Computed values

NaSrYH6 (space group P3, no. 143) by derived from the RPA on formation and cohesion (on r2SCAN's orbitals) -> formation energy per H atom by the RPA -0.891 eV
SrV2H6 (space group P6/mmm, no. 191) by derived from the RPA on formation and cohesion (on r2SCAN's orbitals) -> formation energy per H atom by the RPA -0.407 eV